{"formula": "reaction cyclo[C(CH3)(O)CHCHCHCH]* → (MeCp)* + O* on Ru(0001)", "xc": "rev-vdW-DF2", "remark": "not checked against measurements", "energy change of the surface reaction, each species adsorbed on its own [eV]": -1.42}